Computed values

According to r2SCAN+rVV10, bis(ethylcyclopentadienyl)ruthenium adsorbed on a full inhibitor layer of (dimethylamino)trimethylsilane (bound by SiMe3(NMe2) → SiC3H9* + C2H6N*; 1.1 per nm²), less one molecule per cell, on (2×1) oxygen-covered Mo(110) surface (½ ML in threefold sites) (1.82 nm² cell) has a shortest distance from the molecule's H to the surface's Mo of 2.66 Å, a height of the precursor's Ru above the undisturbed layer's top heavy atom of 1.1 Å and a net Bader charge of the adsorbed molecule of 0.01 e.